Simulation summary

ordered Zr0.5Ti0.5O2 in I4_1/a; DFT-r2SCAN (remark: doubtful: the cell and its end members may not have kept one structure); E_mix (ref. ZrO2 and TiO2, both P42/nmc): -61.15 meV/atom